DFT results

[r2SCAN] Mg4Rh7P6 in Im-3m, (110) surface, ending in 2 Rh over 2 P and, on the other side, ending in Mg2RhP2 over 2 Rh: mean surface energy = 1.60 J/m², mean tensile surface stress averaged over directions = 0.2 N/m
[r2SCAN+rVV10 with HSE06 band edges] Ga4Sb3As in I-42m, As on Ga's site, in the growth that favours it most (remark: further charges may be stable): formation energy with Fermi level in mid gap = 1.91 eV
[HSE06] B5IMg8N10 in No. 74, antisite B on the N sublattice, site 16j at 0.14 0.12 0.1: transition level above valence band (+4/+3) = 0.57 eV, transition level below conduction band (+4/+3) = 3.36 eV, transition level above valence band (+1/0) = 2.02 eV, transition level below conduction band (+1/0) = 1.92 eV, transition level above valence band (0/-1) = 2.89 eV, transition level below conduction band (0/-1) = 1.04 eV
[r2SCAN with HSE06 band edges] calcium magnesium germanide CaMgGe in No. 62, antisite Ca on the Mg sublattice, in the growth that favours it most: formation energy with Fermi level at valence band top (charge 0) = 0.34 eV
[r2SCAN] β-silicon nitride, diffusion of interstitial Au, singly negative (remark: this method missed its lab check): migration barrier (along [0 0 1]) = 0.20 eV
[r2SCAN with HSE06 band edges] hexagonal diamond silicon, substitutional C, in the growth that favours it most: formation energy with Fermi level in mid gap = 2.14 eV
[PBE0] rhombohedral perovskite lanthanum aluminum oxide, N dopant on an O site complexed with an O-site vacancy (remark: N_O–v_O(+6) may not be converged): binding energy (positive if they attract) (N_O(+4) + v_O(+2) → N_O–v_O(+6)) = -0.50 eV
[r2SCAN] intermetallic SrPd3Al2 in No. 191, (0001) slab, outermost layer 3 Pd, subsurface SrAl2: work function = 4.43 eV
[r2SCAN] zinc(II) oxide, N dopant on an O site complexed with a Na dopant on a Zn site (remark: the host may rearrange around N_O(+3); a level of Na_Zn may be missing): binding energy (positive if they attract) (N_O(+3) + Na_Zn(-1) → N_O–Na_Zn(+2)) = 1.98 eV
[r2SCAN+rVV10] BNiSe3 in No. 12: computed layer band gap = 0.24 eV, computed layer least direct gap = 0.42 eV
[HSE06] cation-ordered rock-salt lithium orthoniobate, Mg dopant on a Li site (remark: further charges may be stable): emission width at 300 K (hole capture at charge 0) = 0.73 eV
[r2SCAN+rVV10] intermetallic Ba2RhIr in No. 160: volume = 35.4 Å³/atom
[r2SCAN] calcium silver oxide Ca5AgO6 in No. 12, (131) slab, outermost layer Ca5AgO6, subsurface Ca5AgO6: moment within spheres of topmost atoms (Ag) = 0.33 μB
[r2SCAN with HSE06 band edges] stannite-type CuInSe4Zn2, N dopant on a Se site, in the growth that favours it most: formation energy with Fermi level in mid gap = 2.62 eV
[r2SCAN with HSE06 band edges] 2H-zinc(II) sulfide, S interstitial, in the growth that favours it most: formation energy with Fermi level at valence band top (charge +2) = 1.60 eV, formation energy with Fermi level at valence band top (charge +1) = 1.60 eV, formation energy with Fermi level at valence band top (charge 0) = 2.24 eV, formation energy with Fermi level at valence band top (charge -1) = 5.75 eV, formation energy with Fermi level at valence band top (charge -2) = 8.49 eV
[r2SCAN] indium aluminum nitride In3AlN4 in No. 8, (010) slab, outermost layer In3AlN4, subsurface In3AlN4: surface energy = 1.54 J/m2
[HSE06] strontium hafnium oxide Sr4Hf3O10 in No. 139, (001) slab, outermost layer O, subsurface Sr, from the bulk band edges: electron affinity = 0.12 eV
[HSE06] gallium aluminum oxide GaAl3O6 in No. 2, (101) slab, outermost layer GaAl, subsurface 2 O, from the bulk band edges: electron affinity = 3.29 eV
[r2SCAN+rVV10] AtGdO in No. 129: volume = 25.3 Å³/atom
[r2SCAN] LaPd in Cmcm: volume = 25.6 Å³/atom
[HSE06] cadmium zinc telluride CdZnTe2 in No. 156, N dopant on a Te site, site 1b at 1/3 2/3 0.85: transition level above valence band (0/-1) = 0.08 eV, transition level below conduction band (0/-1) = 1.61 eV
[r2SCAN with HSE06 band edges] barium metatantalate in No. 162, N dopant on an O site, in the growth that favours it most (remark: further charges may be stable): formation energy with Fermi level in mid gap = 1.50 eV
[r2SCAN] Lu2O4 in No. 12, (11-1) slab, outermost layer O, subsurface O and Lu: surface energy = 1.07 J/m2
[r2SCAN] lanthanum aluminum silicide LaAlSi2 in No. 164, (0001) slab, outermost layer Al, subsurface Si: outer atoms move out from slab middle (Al) = -0.19 Å
[r2SCAN+rVV10] silver mercury aluminum selenide AgHg2AlSe4 in No. 121, (001) slab, outermost layer a half-occupied layer of Hg, subsurface 2 Se: outer atoms move out from slab middle (Hg) = -1.30 Å
[HSE06] zinc-blende CdTe in F-43m, Br on Te's site: net spin moment (charge +1) = 0 μB
[r2SCAN+rVV10 with HSE06 band edges] As3Ge2Si in No. 12, Si-site vacancy (remark: further charges may be stable): unpaired electrons (charge 0) = 0.00, unpaired electrons (charge -1) = 1, unpaired electrons (charge -2) = 0.00
[r2SCAN] rock-salt germanium monoselenide in No. 225, (311) slab, outermost layer a half-occupied layer of Ge, subsurface Se: outer atoms move out from slab middle (Ge) = -0.29 Å
[r2SCAN with HSE06 band edges] YAG (yttrium aluminum garnet), Ru dopant on an Y site: emission width at 300 K (electron capture at charge +1) = 0.72 eV
[r2SCAN+rVV10 with HSE06 band edges] Mg2STe in No. 156, Te interstitial, in the growth that favours it most: formation energy with Fermi level in mid gap = 1.79 eV
[r2SCAN] D0c AlPt3, (001) slab, outermost layer a half-occupied layer of Pt, subsurface PtAl: outer atoms move out from slab middle (Pt) = -0.33 Å
[r2SCAN] Sc2NiSi2 in C2/m, (20-1) surface, ending in Sc over ScSi: work function = 3.18 eV